Computed values

r2SCAN predicts that AcRh2Si (Cmcm) has an average interband dielectric loss factor ε″ over the 800–2500 nm band of 31.
r2SCAN gives La4C2N5 (C2/m) an average interband dielectric loss factor ε″ over the 800–2500 nm band of 6.2.
r2SCAN+rVV10 gives Ba2TaAs3 (Cmcm) an average interband dielectric loss factor ε″ over the 800–2500 nm band of 4.3.
r2SCAN gives Fe2P-type Pt2Ge an average interband dielectric loss factor ε″ over the 800–2500 nm band of 15.
r2SCAN+rVV10 gives Y6Au2TeSe3 (C2/m) an average interband dielectric loss factor ε″ over the 800–2500 nm band of 23.
r2SCAN predicts that ThRh (Cmcm) has an average interband dielectric loss factor ε″ over the 800–2500 nm band of 23.
r2SCAN gives Au5Al2 (C2/c) an average interband dielectric loss factor ε″ over the 800–2500 nm band of 56.
r2SCAN predicts that Hf7Co2As2 (Imm2) has an average interband dielectric loss factor ε″ over the 800–2500 nm band of 29.
r2SCAN gives Zr3Rh4Ge2Si2 (Immm) an average interband dielectric loss factor ε″ over the 800–2500 nm band of 25.
r2SCAN predicts that Pt12ZnSn3 (P4/mmm) has an average interband dielectric loss factor ε″ over the 800–2500 nm band of 30.
r2SCAN gives Fe2WAl (P4/mmm) an average interband dielectric loss factor ε″ over the 800–2500 nm band of 37.
r2SCAN gives PtAl6Si2 (P-62m) an average interband dielectric loss factor ε″ over the 800–2500 nm band of 40.
r2SCAN gives Zr2AgIn5 (Pbam) an average interband dielectric loss factor ε″ over the 800–2500 nm band of 21.
r2SCAN gives SrLaNi2Ge4 (Amm2) an average interband dielectric loss factor ε″ over the 800–2500 nm band of 24.
r2SCAN predicts that LaNiRhGe2 (I-4m2) has an average interband dielectric loss factor ε″ over the 800–2500 nm band of 24.
r2SCAN predicts that Pt14AgSb (Cmmm) has an average interband dielectric loss factor ε″ over the 800–2500 nm band of 54.